{"formula": "Zr2(PO4)3", "sg": "R-3c, rhombohedral", "xc": "r²SCAN", "remark": "metallic, and in good metals electrons carry most of the heat", "Pugh's ratio B/G": 2.65, "P-wave velocity VP [km s⁻¹]": 6.76, "vt [km s⁻¹]": 3.39, "Debye velocity [km s⁻¹]": 3.80, "characteristic Debye temperature Θ [K]": 453, "κph,min [W/mK]": 1.2}
{"formula": "Ti4Ta2WMo2", "sg": "P-1, triclinic", "xc": "r²SCAN", "DOS at the Fermi level (SOC included) [per eV per atom]": 0.94}
{"formula": "Y2CoAlO6", "sg": "P2_1/c, monoclinic", "xc": "r2SCAN+U", "electron density-of-states effective mass [m₀]": 5.9, "CB effective density of states at 300 K [cm⁻³]": 3.6e+20, "energy separation to the next conduction band [eV]": 0.00, "hole effective mass [m₀]": 3.7, "DOS effective mass m*_DOS (holes) [m₀]": 6.2, "effective DOS Nv (T = 300 K) [cm⁻³]": 3.9e+20}
{"formula": "AgPb2TeO6", "sg": "R3, rhombohedral", "xc": "HSE06", "calculated energy gap [eV]": 0.41}